At the vdW-DF level, trigonal O9 Pb3 Ta1 Zr2 [P-3m1, no. 164] shows a density of states within about 0.4 eV of the Fermi energy of 0.327 states/eV per atom.